Compound & System & Theory & Bader charge of the Al atom [e] & Total Bader charge of the ligands [e] & Outward displacement of the Al atom [Å] & Length of the Al atom's shortest bond to the surface [Å] & Number of the Al atom's remaining bonds to the surface \\
\hline
α-phase AlF$_3$(11$\bar{2}$0) & top Al atom (originally bonded to 5 F) carrying 1 CH3 (the surface has 1 F fewer), 1.39 nm² cell & r2SCAN+rVV10 & 2.56 & -0.72 & 0.09 & 1.79 & 4 \\